First-principles data

DFT (PBEsol) predicts that the (110) surface of vacancy-ordered double perovskite Cs2PtBr6 (Fm-3m) (11.3 Å film) has a valence band maximum below the vacuum level of 6.30 eV. PBEsol+D3(BJ) gives a sheet of MgCd2Cl6 (P-31m) (3 layers) a valence band maximum below the vacuum level of 7.90 eV. HSE06 hybrid DFT predicts that the (100) face of SiGe (Pnma, no. 62) (hydrogen-terminated film, 16.3 Å thick) has a valence band maximum below the vacuum level of 4.70 eV. HSE06 hybrid DFT predicts that the (110) surface of zinc-blende AlP (F-43m) (17.4 Å film) has a valence band maximum below the vacuum level of 6.18 eV. rSCAN predicts that an atomically thin sheet of epsilon-InSe (P-6m2, no. 187) (3-layer) has a valence band maximum below the vacuum level of 5.80 eV. DFT (PBE) predicts that the (11-20) face of MgGeN2 (P3m1, no. 156) (slab thickness = 8.1 Å) has a valence band maximum below the vacuum level of 4.93 eV. DFT (PBEsol) gives the (001) surface of BiSeCl (Pnma) (11.2 Å film) a valence band maximum below the vacuum level of 5.96 eV. SCAN predicts that a sheet of As2Se3 (C2/m) (1 layer) has a valence band maximum below the vacuum level of 5.37 eV.